First-principles data

Compound  Symmetry  Case  Functional  Remark  Change in the ideal tensile strength from the pure host's [%]
AlN (aluminium nitride)  P6<sub>3</sub>mc  ordered substitutional alloy with Be occupying 1/8 of the Al sites, WZ structure, P3m1 Al<sub>7</sub>BeN<sub>8</sub> cell, charge state q = 0, tension ∥ [0001], other σ<sub>ij</sub> = 0  r²SCAN  not checked against measurements; earlier instabilities weren't tested  -24.6